With DFT-PBE, we obtain for Sn substituting for Ti in a sheet of TiCl3 (titanous chloride) (12.5% Sn-doped) a net spin magnetic moment per cell of 6 Bohr magnetons and a largest atomic spin magnetic moment of 0.732 Bohr magnetons.

Calculations on a nanosheet of Sn3Te2Se4 with DFT-PBEsol yield an electron work function of 5.32 eV.

Calculations on a neutral Te antisite on the Bi site in Pb2Bi2Te5 (lead bismuth telluride) (P-3m1) (periodic cell with 36 atoms) with r2SCAN+rVV10 yield an avg. 1NN radial relaxation around the defect (+ outward, − inward) of 0.124 Å and a maximum displacement of a host atom from its unrelaxed position of 0.315 Å.

With DFT-PBEsol, we obtain for alpha-elemental tantalum a lattice parameter a of 3.282 Å. Experiment gives Ta (Im-3m) a = 3.3 Å (bcc, bulk).

With DFT-PBE, we obtain for a sheet of In2TeSe (remark: doubtful) an E_vac − E_CBM of 4.27 eV.

Calculations on the (100) surface of CaMnFeP2 (I-4m2) (5.7 Å film) with DFT-PBEsol (remark: doubtful) yield a ⟨dNN⟩ of 2.334 Å, a slab thickness between the outermost nuclei of 4.189 Å and a shortest nearest-neighbor distance of 2.143 Å.

With DFT (LDA), we obtain for a nanosheet of ordered WSe0.25Te1.75 (Pm) (1L nanosheet) a calculated energy band gap of 0.00 eV.

Calculations on a (11-20) slab of Ti2CN (R-3m) (film thickness 7.6 Å) with MACE-MPA-0 (machine-learned potential) yield a specific surface energy of 3.18 J/m^2.

With DFT-PBE, we obtain for a (010) film of FeNiB2 (about 9 Å thick (on the ordered crystal's own axes)) an electron work function of 5.21 eV.

Calculations on the (0001) surface of beta-Si3N4 (P63/m) (5.9 Å film) with DFT-HSE06 yield an E_vac − E_CBM of 3.43 eV. Experiment gives Si3N4 (amorphous) an electron affinity of 2.1 eV.

Calculations on F substituting for O in SrPd3O4 (strontium palladium oxide) (Pm-3n) (1/16 substitution) with DFT-PBEsol yield a density of states within about 0.4 eV of the Fermi energy of 0.250 states/eV per atom.

Calculations on Ga substituting for Sn in ordered Sn0.5Si0.25Ge0.25C (P-4m2) (1/8 substitution) with revPBE yield a calculated largest spacing between adjacent energy levels near the Fermi level of 1.250 eV and a calculated ε(lowest unoccupied) − ε(highest occupied) of 0.000 eV.